[PBEsol] CaRbAs (P4/nmm, no. 129): frequency of the lowest Γ-point optical mode (negative values denote imaginary frequencies) = 45.78 1/cm, one-third of the trace of the high-frequency dielectric tensor = 5.978, direction-averaged n(0) = 2.445
[r2SCAN] Si₆GeC₅ (P31m, no. 157), +3% shear strain between [1-100] and [0001]: frequency of the lowest Γ-point optical mode (negative values denote imaginary frequencies) = 191.7 1/cm
[r2SCAN] PbCuAg₂Te₄ (I4̄2m, no. 121): frequency of the lowest Γ-point optical mode (negative values denote imaginary frequencies) = 38.17 1/cm
[PET-MAD-S 1.6 (machine-learned potential)] Si6GeCSn4 (C2): frequency of the lowest Γ-point optical mode (negative values denote imaginary frequencies) = 80.16 1/cm
[PBEsol] Hg₂Ge₂Sb₃As (C2, no. 5): frequency of the lowest Γ-point optical mode (negative values denote imaginary frequencies) = 18.28 1/cm
[PBEsol] Ag3SiF7 (Cm): frequency of the lowest Γ-point optical mode (negative values denote imaginary frequencies) = 33.53 1/cm
[WC] W₂TaN₃ (P4/mmm, no. 123): frequency of the lowest Γ-point optical mode (negative values denote imaginary frequencies) = 127.3 1/cm
[PBEsol] KRb3Pt2H4 (P-4m2), -0.8% uniaxial strain along [100]: frequency of the lowest Γ-point optical mode (negative values denote imaginary frequencies) = 30.39 1/cm, one-third of the trace of the high-frequency dielectric tensor = 3.486, direction-averaged n(0) = 1.867
[PBEsol] Cu₃BaO₄ (Cmmm, no. 65), +4.5% uniaxial strain along [001], other dimensions held: frequency of the lowest Γ-point optical mode (negative values denote imaginary frequencies) = 91.63 1/cm
[PET-OMat-S (machine-learned potential)] Ti₂LaSi₄ (I4/mmm, no. 139): frequency of the lowest Γ-point optical mode (negative values denote imaginary frequencies) = 45.18 1/cm
[PBEsol] YNaSeTe (I2₁2₁2₁, no. 24), -0.8% biaxial strain in the (001) plane (remark: doubtful: it relaxed to a cell whose proportions differ from the given one's by over 8%): frequency of the lowest Γ-point optical mode (negative values denote imaginary frequencies) = 49.81 1/cm, one-third of the trace of the high-frequency dielectric tensor = 6.205, direction-averaged n(0) = 2.491
[MACE-MPA-0 (machine-learned potential)] AlGa₃PAs₃ (R3m, no. 160): frequency of the lowest Γ-point optical mode (negative values denote imaginary frequencies) = 51.36 1/cm